Crystal & Symmetry & System & Theory & Remark & Result \\
\hline
wurtzite GaN containing 25 at.% scandium relative to total cations & - & (0001) film at +1% biaxial strain, one quasi-random Ga36Sc12N48 cell, uniform polarization reversal through the layered hexagonal structure & r²SCAN+rVV10 & not checked against measurements & barrier height for polarization switching 331.1 meV per formula unit; E$_{reversed}$ − E$_{initial}$ (dopants fixed in place) 2.4 meV per formula unit \\
wurtzite Al$_{0.75}$Sc$_{0.25}$N containing 16.7 at.% indium relative to total cations & - & stress-free, one quasi-random Al28Sc12In8N48 cell, uniform polarization reversal through the layered hexagonal structure & r²SCAN & the same calculation in r2SCAN+rVV10 missed its lab check; real films switch at far lower fields & ideal coercive field from the steepest point of the switching energy profile, forward 22.0 MV/cm; intrinsic coercive field from the maximum slope of the switching path, backward 22.4 MV/cm \\
clean ruthenium (0001) surface & - & reaction RuCp2 → C10H9Ru* + H* (by C-H scission; RuCp2 = bis(cyclopentadienyl)ruthenium) at a full inhibitor layer of pyridine (bound by pyridine → pyridine*; 2.5 per nm²), 1.57 nm² cell & rev-vdW-DF2//r²SCAN+rVV10 & not checked against measurements; the inhibitors move aside, over an unknown barrier & transition-state energy referenced to the reactants at infinite separation 0.73 eV; activation energy from the adsorbed state 1.40 eV; change in transition-state energy on inhibition, inhibited minus uninhibited, most favourable site on each surface 2.45 eV; E(adsorbed products) − E(separated reactants) -0.09 eV \\
vacuum-separated HfO$_2$ (101) slab containing 8 cation planes and constructed from the non-centrosymmetric orthorhombic structure (space group Pca2_1) & - & polar axis c, 1×2 cell, with 3 × (OH⁻ added on the positive face and H⁺ added on the negative face) per 73 Å² cell & one-shot HSE06 on r²SCAN+rVV10 orbitals and geometries & not checked against measurements; sensitive to the arrangement of H & ionisation energy minus that of the adsorbate-free film (taken from the bulk valence band edge, mean of both sides) -0.57 eV \\
atomic Cl adsorbed on bare θ-TaN(0001), ending in Ta & - & coverage 1.12 per nm² & r²SCAN+rVV10 & this method missed its lab check; the surface is metastable, as it has a lower form & adsorption energy, defined as E(adsorbate/surface) − E(surface) − E(free adsorbate) -5.33 eV; binding energy relative to ½ Cl$_2$ (negative = more stable than ½ Cl$_2$) -4.02 eV \\
α-cristobalite SiO2(101) with 4.9 single silanols per nm² & - & reaction O-SiMe3* + AlMe3 → O-AlMe2* + SiMe4 (inhibitor's displacement; following O-H* + SiMe3(NMe2) → O-SiMe3* + HNMe2; the grafted Si is bonded to one O of the surface), 1.63 nm² cell & RPBE//r²SCAN+rVV10 & not checked against measurements & activation barrier relative to the adsorbed state 2.58 eV; apparent barrier referenced to separated reactants 2.48 eV; reverse activation barrier measured from the adsorbed final state 2.93 eV \\
β-Ga2O3 & C2/m & Sn on Ga's site next to a vacancy of Ga, charge -2, on the Ga site with 4 O at 1.84 to 1.87 Å, atom: O with 2 Ga at 1.83 to 1.93 Å and 1 Sn at 2.06 Å, 1.9 Å from the defect & HSE06 ΔSCF on r²SCAN geometries & such values missed their lab check & O 1s core-level shift relative to the same site in the perfect crystal -1.00 eV; O 1s core-level binding energy shift relative to the average over O sites in the perfect crystal -0.87 eV \\
gas-phase reaction Sn(OH)4 → Sn(OH)3 + OH & - & - & ωB97M(2)//PBE0-D3(BJ) & not checked against measurements & enthalpy of bond dissociation at 298 K 377.0 kJ/mol \\
the reactant complex of the gas-phase ligand exchange Pt(CH3)2(cod) + AlCl3 → Pt(CH3)(cod)Cl + Al(CH3)Cl2 & - & singlet; cod: 1,5-cyclooctadiene & r²SCAN-D4//ωB97X-D3(BJ) & not checked against measurements & relative enthalpy at 298 K (vs. separated reactants) -94.5 kJ/mol \\
C$_2$H$_2$* → 2 CH* on Co(0001) & - & - & RPBE//rev-vdW-DF2 & - & activation energy from the adsorbed reactant 1.28 eV; transition-state energy referenced to the vapor-phase reactant -0.80 eV \\
neutral Br atom interacting with a neutral Pd atom in vacuum & - & lowest electronic state found, head-on collision, by centre-of-mass energy & scalar-relativistic CCSD(T) & not checked against measurements & apsis of the collision at 1000 eV 0.649 Å \\
rhombohedral yttrium oxyfluoride & - & Ti in an interstitial position & r²SCAN & - & r$_{min}$(Ti–O), charge state q = +4 1.84 Å; r$_{min}$(Ti–O), charge state q = +3 2.02 Å; r$_{min}$(Ti–O), charge state q = +2 2.16 Å; r$_{min}$(Ti–O), charge state q = +1 2.20 Å; r$_{min}$(Ti–O), charge state q = 0 2.28 Å \\